Q: What does r2SCAN+rVV10 give for WF$_{6}$/a-SiO$_{2}$ (dried surface, strained exposed Si, 1.4 free OH nm⁻²) (coverage 0.69 per nm², reacted: split into WF5 (on O) and F (on Si), 1 W-F bond opened) (remark: this method missed its lab check; one small patch, and a learned potential made the glass; the surface is metastable, as it has a lower form; other products may be lower)?
A: The ΔE$_{ads}$, reactive, from the gas phase (exothermic < 0) is -3.63 eV.

Q: What does r2SCAN+rVV10 give for Zr(NMe2)4 adsorbed on Si(100)-(2×1), with one Cl on each dimer atom (coverage 0.85 per nm², reacted: split into ZrC6H18N3Cl (with Cl from the surface, unbound) and C2H6N (on Si), 1 Zr-N bond opened) (remark: not checked against measurements; other products may be lower)?
A: The ΔE$_{ads}$, reactive, from the gas phase (exothermic < 0) is -0.84 eV.